DFT results

DFT (PBEsol) predicts that Al3B2As5 (I-4m2) has an electron band mass of 0.35 m₀.
r2SCAN meta-GGA predicts that rhombohedral bismuth(III) telluride ([0001] axis strained uniaxially by +2.4%) has an electron band mass of 0.13 m₀. As measured, unstrained Bi2Te3 (tetradymite, R-3m) has an electron mass of 0.58 m_e (density-of-states).
HISS predicts that ZnCoC₄N₄Se₄ (#82) has an electron band mass of 1.41 m₀.
HSE06 hybrid DFT gives C12H12Cl12 (P-1) (remark: doubtful) an electron band mass of 2.38 m₀.